First-principles data

r2SCAN with a full core hole run on a-Ga₂O₃, O atom (neighbours Ga at 1.83 Å (which has 4 O), Ga at 1.86 Å (4 O), Ga at 1.92 Å (5 O)), pristine, quenched model 5, 1 eV broadening, energies calibrated against the measured ZnO peak (remark: not checked against measurements; a learned potential made the glass) finished: oxygen K-edge photoabsorption cross section at peak 1 of 2 = 1.31 Mb, O K-edge absorption cross section at the 2nd of 2 peaks = 1.15 Mb
HSE06 on r2SCAN geometries run on amorphous indium zinc oxide with an atomic In:Zn ratio of 1:2, O atom (bonded to 1 In and 3 Zn; 3.10 Å from the defect) at an O vacancy (charge 0; the missing O was bonded to 3 Zn; nearest metals Zn at 1.5 Å, Zn at 1.7 Å, Zn at 1.7 Å, Zn at 2.9 Å and Zn at 3.2 Å) (remark: such values missed their lab check; a learned potential made the glass; the sign means little, as η is near 1) finished: ¹⁷O NMR quadrupolar coupling parameter C_Q = 2.21 MHz
binary-encounter-Bethe (BEB) theory on G0W0 levels//ωB97X-D3(BJ) run on gaseous Si(nPr), name: propylsilicon (remark: not checked against measurements) finished: 50 eV total electron ionisation (EI) cross-section = 13.0 Å², 70 eV total electron ionisation (EI) cross-section = 13.2 Å², 100 eV total electron ionisation (EI) cross-section = 12.4 Å², 200 eV total electron ionisation (EI) cross-section = 9.37 Å², 500 eV total electron ionisation (EI) cross-section = 5.30 Å², 1000 eV total electron ionisation (EI) cross-section = 3.17 Å²
r2SCAN meta-GGA run on non-crystalline In–Ga–Zn oxide with [In]:[Ga]:[Zn] = 5:1:6, O atom (bonded to 1 In and 3 Zn; 3.82 Å from the defect) at an O vacancy holding one H (charge -1; as H on metal; the missing O was bonded to 2 In and 2 Zn; nearest metals Zn at 1.8 Å, In at 1.9 Å, In at 1.9 Å, Zn at 2.5 Å and Zn at 3.1 Å) (remark: not checked against measurements; a learned potential made the glass; the structure isn't a minimum in HSE06; metals trap two of the electrons, and in HSE06 such forms are almost never as stable as charge +1; without the cell's charged background, about 0.2 eV higher per unit of positive charge; with the core hole its sign may differ) finished: initial-state O 1s core-level shift (CLS) from the mean O binding energy in the defect-free film = -0.08 eV, initial-state oxygen 1s core-electron binding energy minus that of the same atom without the defect = 0.09 eV
r2SCAN molecular dynamics run on amorphous SiO2 with 1.4 free OH per nm², one impact of a neutral 50 eV Ar atom, incident at 55° from the normal, on a line that passes 1.36 Å from O 3.6 Å below the top and 1.60 Å from O 4.2 Å below the top, slab at 0 K, depths below the host's highest atom, negative above it (remark: the total energy wasn't well conserved; one trajectory, not a mean; a learned potential made the glass) finished: slab KE at t = 0.8 fs = 0.00 eV, slab KE at t = 5 fs = 0.00 eV, slab KE at t = 9.2 fs = 0.01 eV, slab KE at t = 13.4 fs = 0.02 eV, slab KE at t = 17.6 fs = 0.05 eV, slab KE at t = 21.8 fs = 0.08 eV
r2SCAN+rVV10 run on pyridine adsorbed on hydroxylated α-Al2O3(1-102), with 4.1 terminal OH and 4.1 bridging OH per nm², coverage 0.82 per nm², intact (remark: not checked against measurements) finished: adsorption energy (negative if bound) = -1.63 eV
r2SCAN with semicore states run on amorphous In-Ga-Zn oxide (In:Ga:Zn = 3:2:1), In atom (bonded to 6 O at 2.02 to 2.60 Å), defect-free, quenched sample 8 (remark: such values missed their lab check, which had only other elements; a learned potential made the glass) finished: ¹¹⁵In quadrupolar coupling constant C_Q = 335 MHz
r2SCAN meta-GGA run on monoclinic HfO2 (space group P21/c), Nb on Hf's site next to a vacancy of O, in its lowest form at each charge (remark: not checked against measurements) finished: (+/0) thermodynamic transition level above the valence band edge = 3.19 eV, pressure coefficient of the (+1/0) charge transition level with respect to the valence band edge = 9 meV/GPa, pressure coefficient of EC − ε(+1/0) = -4 meV/GPa